Simulation summary

Within r2SCAN, interstitial K (K_{i}) in Lu2Ru2O7 (space group No. 227) is found to have a change in the cell's net magnetic moment due to a single potassium interstitial of 4.98 μB.